DFT results

NaLaTa2O7 (space group I-4m2) by HSE06 → calculated minimum direct band gap 4.14 eV
Cd2Mg4Ca (space group P4_2/mnm) by r2SCAN → calculated band gap Eg 0.00 eV
LaMoGe3 (space group P63/mmc) by isotropic Eliashberg theory in r²SCAN → superconducting critical temperature Tc from the isotropic Eliashberg equations 4.6 K
orthorhombic zinc germanium nitride, temperature: 300, grain: 20 by Boltzmann equation in PET-MAD, on a structure that the potential relaxed and DFT didn't → mean LTC in 20 nm grains at 300 K from Boltzmann transport calculations using a machine-learned force field 7.32 W/m-K